Calculated properties

Crystal; Space group; Case; Method; Result
InO₁₉Ta₇; #188; tellurium interstitial (Teᵢ); r2SCAN, against HSE06's band edges; "defect donor level below the conduction band edge 0.91 eV; depth of the defect's deepest level from the nearer band edge 0.91 eV"
WB26N27; Cm; -; r2SCAN meta-GGA; bulk modulus K 121 GPa